## alpha-quartz silica, vacancy-P pair (V_Si–P_Si), net spin moment: 2 μB for charge +1, 1 μB for charge 0
r²SCAN results
remark: one vibration describes it poorly; from an extrapolated curve; such values missed their lab check
Huang Rhys factor (charge +1, from the geometry of charge 0): 33
Huang Rhys factor (charge 0, from the geometry of charge +1): 66

## alpha-Al2O3 in R-3c, F on O's site, net spin 1 μB at charge 0 and 0 μB at charge -1
r²SCAN results
remark: one charge is never the lowest (negative U); it has rearranged away from the named sites; one vibration describes it poorly; from an extrapolated curve; such values missed their lab check
Huang Rhys factor (charge -1, from the geometry of charge 0): 50

## ZB gallium arsenide, vacancy-O pair (V_As–O_As), μ_tot(q = -1) = 1 μB, μ_tot(q = -2) = 0 μB, q = -1 in a metastable atomic configuration
HSE06 results
remark: one charge is never the lowest (negative U); the same atoms are lower as another defect; one vibration describes it poorly; such values missed their lab check
Huang Rhys factor (charge -1, from the geometry of charge -2): 44
effective phonon energy (charge -1, along the -1/-2 configuration coordinate): 8 meV
Huang Rhys factor (charge -2, from the geometry of charge -1): 39
effective phonon energy (charge -2, along the -1/-2 configuration coordinate): 14 meV
emission width at 0 K (hole capture at charge -2): 0.12 eV

## beta-silicon nitride, H-H pair (H_i–H_i), net spin moment: 0 μB for charge +2, 1 μB for charge +1
DD-r2SCAN results
remark: one charge is never the lowest (negative U); the pair isn't bound at some charges; one vibration describes it poorly; such values missed their lab check
Huang Rhys factor (charge +2, from the geometry of charge +1): 33
effective phonon energy (charge +2, along the +2/+1 configuration coordinate): 140 meV
effective phonon energy (charge +1, along the +2/+1 configuration coordinate): 80 meV